Computed values

hydroxylated monoclinic HfO$_2$ ($\bar{1}$11) facet with 2.3 terminal OH and 2.3 μ-OH groups per nm², Hf atom (in C9H21HfO3; bonded to 3 O, and to 2 O of the surface) of the adsorbed product of the step O-H* + Hf(OiPr)4 → O-Hf(OiPr)3* + iPrOH, 0.76 nm⁻² coverage by PBEsol ΔSCF on r²SCAN+rVV10 geometries (remark: its lab check passed, but had no case like this; its calibration, in a metal, may not carry over; the product may have lower forms; less sure for a transition metal in a compound) → Hf 4f7/2 core-level binding energy (CLBE, from the surface's pre-adsorption vacuum level, aligned to one measured peak) 20.91 eV